Simulation summary

Task: estimate the mTASK result for Ta₃CN₂ (P-6m2, No. 187).
Answer: electronic density of states near the Fermi level (within about 0.4 eV) 0.332 states/eV per atom

Q: What does r2SCAN give for Hᵢ⁰ in Ni₆CoMn (C2/m, No. 12) (32-atom host supercell)?
A: The greatest distance moved by any host atom is 0.081 angstrom.

Q: What does PBEsol give for the (101) surface of Hf4SnGe (P4/mcc) (8.4 Å film)?
A: The electronic density of states near the Fermi level (within about 0.2 eV) is 0.755 states/eV per atom.

Q: What does r²SCAN+D4 give for the (0001) Zn₃Ag₃Mg surface (P6₃/m, No. 176) (thickness t = 9.0 Å)?
A: The surface energy is 1.08 J m-2.

Task: estimate the WC result for CdSnSe₂ (P4/mmm, No. 123).
Answer: electronic density of states near the Fermi level (within about 0.2 eV) 0.203 states/eV per atom and average electron speed at the Fermi level 7.303 10⁵ m/s

Task: estimate the r2SCAN result for Mn(Nb) in A15 InNb₃ (on 1 of 24 sublattice sites).
Answer: length of lattice vector a 5.302 angstrom, average of the 14 shortest interatomic distances from the doping site 3.093 angstrom and volumetric strain based on volume per atom -0.259 %

Task: estimate the r2SCAN result for Co₈Y₃Mg (R3m, No. 160).
Answer: electronic density of states near the Fermi level (within about 0.4 eV) 0.818 states/eV per atom, spin polarization P close to the Fermi level -51.36 % and maximum site-projected spin moment 1.707 μB

Q: What does PBEsol give for CuPd₈Ge₂ (Immm, No. 71)?
A: The average volume per atom is 14.5 A^3/atom.

Task: estimate the r2SCAN result for the (100) Al₅Co₂Hf surface (I4/mmm, No. 139) (thickness t = 3.9 Å).
Answer: electronic density of states near the Fermi level (within about 0.2 eV) 1.028 states/eV per atom

Task: estimate the WC result for BiLaMgBaO₅ (Imm2, No. 44).
Answer: hole eff. mass (directional harmonic avg.) 1.669 m₀

Task: estimate the N12 result for In(Sn) in SnZr₆Mg (P-6m2, No. 187) (on 1 of 6 sublattice sites).
Answer: electronic density of states near the Fermi level (within about 0.4 eV) 0.993 states/eV per atom

Task: estimate the HSE06+D3(BJ) result for TiNbS4 (P2/m).
Answer: electronic density of states near the Fermi level (within about 0.4 eV) 0.315 states/eV per atom

Q: What does PBEsol give for the (110) In₂Tl₃I₅ surface (C2/m, No. 12) (thickness t = 9.2 Å)?
A: The ionization potential is 5.02 eV.

Q: What does r2SCAN give for K₂Po (potassium polonide) (Fm-3m, No. 225)?
A: The computed largest energy gap near the Fermi level is 2.046 eV and the computed E_gap (HOMO-LUMO) is 2.046 eV.

Q: What does PBEsol give for the (001) AgPd₄ surface (Immm, No. 71) (thickness t = 13.8 Å)?
A: The electronic density of states near the Fermi level (within about 0.2 eV) is 1.801 states/eV per atom.

Q: What does PBEsol give for N(C) (next to 2 Hf, 3 Ta and 1 V) in VTa₄HfC₄ (P2/m, No. 10) (on 1 of 16 sublattice sites)?
A: The substitution energy is -1.34 eV.